{"formula": "Li4Y3UTe8", "sg": "R-3m", "xc": "r²SCAN+rVV10", "mean Bader charge (Li) [e]": 0.91, "mean Bader charge (Y) [e]": 1.86, "mean Bader charge (U) [e]": 1.69, "mean Bader charge (Te) [e]": -1.36}
{"formula": "NiRh2Ir8", "sg": "C2/m", "xc": "r2SCAN meta-GGA", "mean Bader charge (Ni) [e]": 0.35, "mean Bader charge (Rh) [e]": 0.11, "mean Bader charge (Ir) [e]": -0.07}
{"formula": "parawollastonite-type CdSiO3", "xc": "r2SCAN meta-GGA", "mean Bader basin volume (Cd) [Å³]": 14.8, "mean Bader basin volume (Si) [Å³]": 2.8, "mean Bader basin volume (O) [Å³]": 15.3}
{"formula": "Na3CoO4", "sg": "Fmm2", "xc": "r²SCAN+U", "nearest neighbours (Co–O) [Å]": 1.74, "nearest neighbours (Na–O) [Å]": 2.23}